Computed values

With HSE12, we obtain for trigonal PbCa2Br6 (space group P-31m, trigonal) a computed lowest direct band-gap energy E_dir of 4.938 eV. Calculations on Ru substituting for Fe (RuFe) (next to 8 Fe) in D03-ordered AlFe3 (substituted fraction x = 1/24) with BEEF-vdW (remark: doubtful: it includes the strain energy of another functional's geometry) yield a substitution energy of 0.54 eV. Calculations on tetragonal AlGaIn2As4 (space group I-42m, tetragonal) with HSEsol yield a computed width of the largest electronic gap close to EF of 1.060 eV and a computed HOMO-LUMO gap of 1.060 eV. Calculations on the (010) surface of Ga2Al2NP3 (space group Cm) (9.1 Å film) with HISS yield a computed lowest direct band-gap energy E_dir of 2.148 eV. With r²SCAN+rVV10, we obtain for As substituting for S (AsS) (site 1 of 2) in trigonal PtSnS2Te2 (space group P3m1, trigonal) (substituted fraction x = 1/8) a DOS within ~0.4 eV of EF of 0.214 states/eV per atom. Calculations on the (010) surface of Pb4SnS5 (space group C2/m) (4.1 Å film) with r²SCAN+rVV10 yield a valence band maximum below the vacuum level of 4.92 eV. With r²SCAN+D3(BJ)-ATM+SOC, we obtain for neutral antisite Al on the Ga sublattice (AlGa) (site 2 of 5) in orthorhombic AlGa7Sb8 (space group Pmm2, orthorhombic) (32 atoms per supercell, pure elements as reference) (remark: doubtful: it includes the strain energy of another functional's geometry) a formation energy E_f of -0.04 eV. Calculations on tetragonal Sn2LaKO6 (space group P4/mmm, tetragonal) with HSE06@PBE yield a computed band gap of 3.18 eV. With DFT (PBEsol), we obtain for a (11-20)-oriented surface of trigonal TiSi2C3 (space group P3m1, trigonal) (d_slab = 4.7 Å) a vacuum work function of 4.53 eV. Calculations on a (100)-oriented surface of monoclinic CuCa2F8 (space group C2/m, monoclinic) (d_slab = 4.4 Å) with PBEsol+D3(BJ) (remark: doubtful: it includes the strain energy of another functional's geometry) yield a surface energy σ of 0.81 J/m². With DFT (PBEsol), we obtain for a (010)-oriented surface of orthorhombic Cu2MgO3 (space group Pmmn, orthorhombic) (d_slab = 9.3 Å) a surface energy σ of 1.46 J/m². Calculations on a (110)-oriented surface of tetragonal Al5Ni4Ru (space group P4/mmm, tetragonal) (d_slab = 8.3 Å) with r²SCAN+rVV10 yield a computed band gap of 0.00 eV. Calculations on Pt substituting for Ir (PtIr) in tetragonal ZnNiIrTa (space group I-4m2, tetragonal) (substituted fraction x = 1/8) with DFT-LDA (remark: doubtful: it includes the strain energy of another functional's geometry) yield a substitution energy of 0.13 eV. With DFT (PBEsol), we obtain for a (10-10) film of TiPdIn (about 8 Å thick, with Zn for the outermost In) a vacuum work function of 4.85 eV. Calculations on a (10-10)-oriented surface of hexagonal Zn3Mg6Sr2 (space group P-62m, hexagonal) (d_slab = 14.7 Å) with DFT (PBEsol) (remark: doubtful) yield a DOS within ~0.2 eV of EF of 0.635 states/eV per atom. With DFT (PBEsol), we obtain for tetragonal Al4CN2S (space group I-42m, tetragonal) a V/N of 12.6 Å3/atom.